1. Hf$_{3}$Nb$_{3}$Pt$_{2}$ [No. 25]: AM05 density of states within about 0.2 eV of the Fermi level 0.668 states/eV per atom
2. elemental sulfur [No. 2], pressurized to 1.5 GPa: r2SCAN+D3(BJ) (remark: doubtful) mean electron mass 1.01 electron masses
3. SnGe$_{4}$Te$_{5}$ [No. 12]: SevenNet-l3i5 (machine-learned potential) lowest optical phonon at the zone centre (negative if imaginary) -74.52 cm⁻¹
4. Li3VS3Te [R3m]: HSE volume 28.1 Å³ per atom
5. RuMo$_{4}$Ni [No. 156], pressurized to 2.5 GPa: GGA-PBEsol density of states within about 0.2 eV of the Fermi level 0.951 states/eV per atom
6. CrFCl$_{2}$ [No. 71], +2% (001) biaxial strain: vdW-DF-C09 volume 17.8 Å³ per atom
7. MnIr$_{3}$Pd [No. 44], using the MnCo$_{3}$Pd cell parameters: GGA-PBEsol density of states within about 0.2 eV of the Fermi level 0.883 states/eV per atom
8. In$_{3}$Al$_{2}$B$_{3}$P$_{8}$ [No. 16]: HSE calculated band gap 1.25 eV
9. Al$_{3}$Mo$_{13}$ [No. 38]: HSE volume 15.3 Å³ per atom
10. Nb$_{3}$VPt$_{8}$ [No. 71]: SevenNet-l3i5 (machine-learned potential) (remark: without LO-TO splitting) top optical phonon 207 cm⁻¹
11. Fe2Pd2Ni5 [C2/m], -1.5% biaxial strain in the (010) plane: GGA-PBEsol net moment 1.05 μB per atom
12. Lu2RuIr [Fm-3m], on the lattice of Sc2RuIr: r²SCAN density of states within about 0.2 eV of the Fermi level 0.351 states/eV per atom, mean Fermi velocity 9.212 10⁵ m/s, shear modulus (Hill average) 99.18 GPa, Young's modulus (Hill average) 261.2 GPa, elastic constant C11 366.4 GPa, elastic constant C12 172.8 GPa